{"compound": "4H-SiC", "system": "substitutional P impurity at the C site neighboring a substitutional Cl impurity at the C site, 4H polytype, charge 0, on the C site with 4 Si at 1.88 to 1.90 Å and the C site with 4 Si at 1.89 Å, atom: P with 4 Si at 2.10 to 2.15 Å, part of the defect", "method": "r2SCAN ΔSCF", "remark": "such values missed their lab check, which had only other elements", "P 2p core-level shift with respect to P_Si in the +1 charge state [eV]": -3.55, "P 2p initial-state CLS vs. P_Si (q = +1) [eV]": -3.40, "final-state contribution to the P 2p core-level shift relative to P on the Si site in charge state +1 [eV]": -0.15}